With WC, we obtain for monoclinic ordered Mo0.5W0.5Pt2 in C2/m (remark: doubtful: it includes the strain energy of another functional's geometry) a formation energy of -0.37 eV per atom.